Calculated properties

According to ωB97X-D3(BJ), gaseous Mo(CO)5(NMe3) (name: pentacarbonyl(trimethylamine)molybdenum) has a Mo Hirshfeld charge of 0.20 e, a least positive net Hirshfeld charge on one coordinated CO of -0.14 e, a max. signed Hirshfeld charge on one CO ligand of -0.07 e and a q_Hirshfeld(NMe3) of 0.20 e.